Calculated properties

[r2SCAN] substitutional Cl on Si sites at the MoSi2(110)/TaN(0001) interface (tetragonal MoSi2, N-terminated WC-type TaN), solute replacing Si, d = 1.1 Å from the interface plane, solute density 1/0.71 nm⁻², coincidence cell 4:9, twist 0.1°, ε(TaN) = 2.8%, 2.5% (remark: not checked against measurements; an idealized interface, with no sites tried inside the TaN; the solute relaxes over 1 Å off that site): bulk-to-segregation-site energy difference for the solute, substitutional in bulk MoSi2 as reference (negative = exothermic segregation) = -2.40 eV
[r2SCAN] aluminum substituted on an Si site at the coincidence interface of tetragonal MoSi2(110) with titanium(0001), 1 solute per 0.71 nm², 4:9 surface unit cell match, twist angle 0.1°, Ti strain 2.8% and 2.5% (remark: not checked against measurements; an idealized interface, with no sites tried inside the Ti; a lower structure may exist): segregation energy at the most stable site, relative to a substitutional site in bulk MoSi2 (negative = favorable segregation) = 0.27 eV